Calculated properties

When hexagonal Ca₃AgSn₃Bi₂ (P-62m, #189) is calculated with r²SCAN+rVV10, the average Bader charge of Ca is 1.39 e, the average Bader charge of Ag is -0.62 e, the average Bader charge of Sn is -0.40 e and the average Bader charge of Bi is -1.18 e.